Simulation summary

Formula	Symmetry	Method	Result
low kalsilite (KAlSiO4)	-	DFT (r2SCAN)	quadrupole coupling size (Al) 1.41 MHz; highest NQR line (Al) 0.422 MHz; field gradient Vzz (Si) 0.40 ×10²¹ V/m²; field gradient's asymmetry (Si) 0.00
Sr2IO6	P4/mnc	DFT (r2SCAN)	quadrupole coupling size (I) 54.6 MHz; highest NQR line (I) 16.4 MHz